Calculated properties

rhombohedral LiBiO₂ (R3̄m, rhombohedral) was studied in DFT (PBE), where its mean electron mass equals 0.38 electron masses.
monoclinic SnSi₂O₆ (C2, monoclinic) (on the lattice of TiSi2O6) was studied in DFT (PBE), where its mean electron mass equals 0.60 electron masses.